Formula; System; Theory; Remark; Result
the reaction SiH2Cl2* → SiHCl2* + H* on Si-terminated NiSi2(111) precovered with 8.7 Cl per nm²; 1.15 nm² cell; r²SCAN+rVV10//rev-vdW-DF2; "not checked against measurements; the surface itself rearranges; an adsorbed state may be short-lived"; energy of reaction with all species adsorbed separately 0.95 eV
reaction HI* → H* + I* on Rh(111) precovered with 1.9 (EtCp) per nm²; 1.57 nm² cell; optB88-vdW//rev-vdW-DF2; not checked against measurements; energy of reaction with all species adsorbed separately -2.02 eV
the reaction SiH3N(CH3)2* → N(CH3)2* + SiH3* on Si-terminated MnP-type RhSi(011) (axes b < a < c) precovered with 12.6 Si per nm²; 1.58 nm² cell; rev-vdW-DF2; "not checked against measurements; the search may have missed a lower arrangement of the layer"; energy of reaction with all species adsorbed separately -0.56 eV
the reaction Al(C2H5)3* + RuCl4* → Al(C2H5)3Cl* + RuCl3* on Al/Ru-terminated RuAl(110); -; optB88-vdW//rev-vdW-DF2; "this method puts whole depositions too far uphill; a bond is so stretched that an adsorbate may be little more than its pieces"; energy of reaction with all species adsorbed separately 1.22 eV
Langmuir–Hinshelwood step Ni(tmeda)Cl2* + Si* → Ni(tmeda)Cl* + SiCl* on Ni(111); tmeda: tetramethylethylenediamine; rev-vdW-DF2; this method puts whole depositions too far uphill; energy of reaction with all species adsorbed separately -1.14 eV
clean (0001) face of hexagonal-phase La2O3; ligand transfer O* + SOCl2 → O-SOCl* + Cl*, which hands Cl to a top La atom (originally bonded to 6 O), 1.20 nm² cell; r²SCAN+rVV10; "not checked against measurements; the ligand ends on another atom"; product energy relative to the isolated reactants, at the most favourable site found -3.06 eV
cleavage of hydrogen from surface-bound COH, with CO and H both staying adsorbed, on NiAl(100) terminated by aluminum; -; RPBE//rev-vdW-DF2; not checked against measurements; energy of reaction with all species adsorbed separately -0.93 eV
SiH3CH3* → SiH2CH3* + H* on F-precovered, Si-terminated tetragonal MoSi2(112) (16.9 F/nm²); 1.24 nm² cell; RPBE//rev-vdW-DF2; "not checked against measurements; the surface itself rearranges; the layer rearranges into a higher form than its reference, and a lower one may exist; an adsorbed state may be short-lived; the layer has a lower arrangement that the search missed; may include a further rebuilding of the surface"; energy of reaction with all species adsorbed separately 1.20 eV
SiH4* → SiH3* + H* on F-precovered, Si-terminated tetragonal WSi2(112) (16.9 F/nm²); 1.24 nm² cell; RPBE//rev-vdW-DF2; "not checked against measurements; the surface itself rearranges; the layer rearranges into a lower form than its reference; the layer rearranges into a higher form than its reference, and a lower one may exist; the layer has a lower arrangement that the search missed; may include a further rebuilding of the surface"; energy of reaction with all species adsorbed separately 0.84 eV
the reaction H2* + F* → HF* + H* on Mo(321) precovered with 10.8 F per nm²; 1.11 nm² cell; RPBE//rev-vdW-DF2; not checked against measurements; energy of reaction with all species adsorbed separately 0.10 eV
step in which adsorbed NH3 and adsorbed F react to give adsorbed NH2 and adsorbed HF on Ir(100); -; rev-vdW-DF2; not checked against measurements; energy of reaction with all species adsorbed separately 0.11 eV
Ge(110), with one H on each top Ge atom; "etch step (*Ge)(*GeH)GeCl2 → the surface without it + GeCl2(g) (GeCl2 leaving; once the site has reacted with 1 HCl), 1.36 nm² cell"; rev-vdW-DF2//r²SCAN+rVV10; not checked against measurements; reaction energy to the adsorbed final state, before desorption -0.03 eV
decomposition of surface-bound AlH2(CH3) to surface-bound AlH2 and CH3 on aluminum-terminated Ni2Al3(10-11); -; RPBE//rev-vdW-DF2; this method puts whole depositions too far uphill; energy of reaction with all species adsorbed separately 0.16 eV
CCCHCC* → CCHCC* + C* on Al/Cu-terminated θ-CuAl2(101); -; rev-vdW-DF2; "not checked against measurements; the surface itself rearranges"; energy of reaction with all species adsorbed separately 0.84 eV
the reaction Al(CH3)2Cl* → Al(CH3)2* + Cl* on Al/Cu-terminated η2-CuAl(001) (axes b < c < a); -; rev-vdW-DF2; this method puts whole depositions too far uphill; energy of reaction with all species adsorbed separately 0.17 eV
amorphous InGaZnO4; reaction Zn-O + HBr → Zn-Br + H-O of one molecule with one Zn-O bond, at one 1.97 Å bond picked for a low product, with the attacked Zn bonded to 4 O, and the leaving O to 2 Zn and 2 In at angles of 84°, 113° and 166° to the bond; r²SCAN on r²SCAN+rVV10 geometries; "the same calculation in r2SCAN+rVV10 missed its lab check on reaction energies; a learned potential made the glass; other bonds change too; the search is unsure in glasses with a metal; the molecule falls apart with no barrier; the attacked bond doesn't fully break"; energy change on reaction, starting from the free gas and the gas-free glass (negative when favoured) -0.49 eV
breakdown of Hf(NH3)Br4 already adsorbed on Hf/N-terminated HfN(100) into HfBr4* and NH3*; -; r²SCAN+rVV10//rev-vdW-DF2; this method puts whole depositions too far uphill; energy of reaction with all species adsorbed separately 0.06 eV
H transfer from adsorbed CpH to the Si/Ti-terminated Ti5Si3(0001) surface to form adsorbed Cp; -; optB88-vdW//rev-vdW-DF2; "not checked against measurements; the program warned about an electronic state"; energy of reaction with all species adsorbed separately -1.42 eV
hydroxylated α-Al2O3(0001) surface bearing 15.3 bridging OH per nm²; "reaction O-H* + (O)2SiCl2* → (O)3SiCl* + HCl (later ligand exchange; following O-H* + SiCl4 → O-SiCl3* + HCl and then O-H* + O-SiCl3* → (O)2SiCl2* + HCl; the grafted Si is bonded to two O of the surface), 1.37 nm² cell"; RPBE//r²SCAN+rVV10; not checked against measurements; "reaction energy ΔE with the products at infinite separation -0.01 eV; surface reaction energy before desorption of the gaseous product -0.05 eV; desorption energy of the gas-phase product 0.04 eV"
O-covered Ru(10-10) (1.1 O atoms per nm² on the terrace); etch step *RuO2 + *O → RuO3(g) (the Ru is an adatom, and takes O from the terrace), 0.92 nm² cell; RPBE//r²SCAN+rVV10; "not checked against measurements; its electronic state is in doubt; r2SCAN+rVV10's magnetism here may be an artefact"; "overall reaction energy to the desorbed products 5.40 eV; reaction energy excluding product desorption 0.57 eV; product desorption energy 4.84 eV"
reaction Zr(CH3)2Cp2* → Zr(CH3)Cp2* + CH3* on Al-terminated D023-ZrAl3(110); -; r²SCAN+rVV10//rev-vdW-DF2; this method puts whole depositions too far uphill; energy of reaction with all species adsorbed separately -0.68 eV
the reaction MoO(NH3)Cl4* → MoO(HCl)(NH2)Cl3* on Mo/N-terminated β-Mo2N(001); -; RPBE//rev-vdW-DF2; this method puts whole depositions too far uphill; energy of reaction with all species adsorbed separately 2.07 eV
CHOH* dissociation to HCO* + H* over Si-terminated HfSi(210) (lattice constants b < c < a); -; optB88-vdW//rev-vdW-DF2; not checked against measurements; energy of reaction with all species adsorbed separately -0.51 eV
amorphous-phase Zr2Al2O7; reaction Zr-O + HBr → Zr-Br + H-O of one molecule with one Zr-O bond, mean over 3 typical bonds; r²SCAN on r²SCAN+rVV10 geometries; "the same calculation in r2SCAN+rVV10 missed its lab check on reaction energies; a learned potential made the glass; the search is unsure in glasses with a metal; at some sites the attacked bond doesn't fully break"; energy change on reaction, starting from the free gas and the gas-free glass (negative when favoured) 3.33 eV
ZnF2 surface with (110) orientation; ligand transfer F* + BBr3 → Br* + BFBr2, which hands Br to a top Zn atom (originally bonded to 5 F), 1.65 nm² cell; HSE06-D3(BJ)//r²SCAN+rVV10; "not checked against measurements; the product has a lower form"; energy of the separated products relative to the most strongly bound state found 1.43 eV
LiF(100); ligand transfer F* + Si(CH3)3(OCH3) → OCH3* + SiF(CH3)3, which hands OCH3 to a top Li atom (originally bonded to 5 F), 1.18 nm² cell; ωB97M-V//r²SCAN+rVV10; "not checked against measurements; a surface atom is also pulled from its site; the product has a lower form"; "ΔE_rxn (separated reactants → separated products) 2.59 eV; product desorption energy 1.04 eV"
α-cristobalite SiO2(101) with single silanols (one OH per surface Si) at 4.9 per nm²; "reaction O-GaEt2* + OH → O-GaEt(OH)* + Et (ligand's substitution by a radical; following O-H* + GaEt3 → O-GaEt2* + C2H6; the grafted Ga is bonded to one O and one OH of the surface), 1.63 nm² cell"; ωB97M-V//r²SCAN+rVV10; not checked against measurements; "ΔE_rxn from the separated reactants to the separated products -1.56 eV; best-site reaction energy including product desorption, from separated reactants to separated products (best of the sites found) -1.78 eV; reaction energy excluding product desorption (separated reactants to adsorbed products) -1.88 eV; desorption energy of the gaseous product 0.32 eV"
CH3CH(CH3)NCHCH3* dissociation to CH3CH(CH3)NCCH3* and H* on NiSi(010) with mixed Ni/Si termination (indexed with b < a < c); -; rev-vdW-DF2; not checked against measurements; energy of reaction with all species adsorbed separately -0.01 eV
NH2/NH-terminated a-Si3N4 (4.3 NH2 nm⁻², 4.3 NH nm⁻²); etch step (*N)3Si(NH2) + HF(g) → (*N)3SiF + NH3(g) (HF replacing NH2, with a neighbouring group of the surface as the proton's relay), at the Si that starts bonded to N at 1.73, N at 1.73, N at 1.79 and N at 1.79 Å, whose 1.73 Å bond breaks, 1.16 nm² cell; RPBE//r²SCAN+rVV10; "not checked against measurements; its edge-sharing tetrahedra may be unusually reactive; one patch of a glass that a learned potential made; one site of one small amorphous model; the surface is metastable, as it has a lower form"; "ΔE (separated reactants → separated products) -1.11 eV; final-state energy relative to the separated reactants (products still adsorbed) -1.09 eV; desorption energy of the gas-phase product -0.02 eV"
decomposition of surface-bound Mo(C6H6)2 to surface-bound Mo(C6H6) and C6H6 on silicon-terminated Mo5Si3(110); -; RPBE//rev-vdW-DF2; this method puts whole depositions too far uphill; energy of reaction with all species adsorbed separately -1.19 eV
Si-rich a-SiN:H with 13 at.% H (Si52N56H16 model); reaction Si-H + NH3 → Si-NH2 + H2 of one molecule with one Si-H bond, at one 1.48 Å bond picked as typical, with the attacked Si bonded to H at 1.48, N at 1.75, N at 1.76 and Si at 2.25 Å, and the leaving H to 1 Si; r²SCAN+rVV10; "this method missed its lab check on reaction energies; the glass is a bond-switching model"; net reaction energy (zero at infinitely separated molecule and glass, byproduct evolved as free gas, exothermic negative) -0.25 eV
amorphous-phase GeSe2; reaction Ge-Se + NH3 → Ge-NH2 + H-Se of one molecule with one Ge-Se bond, at one 2.35 Å bond picked as typical, with the attacked Ge bonded to 4 Se, and the leaving Se to 2 Ge at an angle of 107° to the bond; PBE0-D3(BJ) on r²SCAN+rVV10 geometries; "the same calculation in r2SCAN+rVV10 missed its lab check on reaction energies; a learned potential made the glass"; energy change on reaction, starting from the free gas and the gas-free glass (negative when favoured) 0.79 eV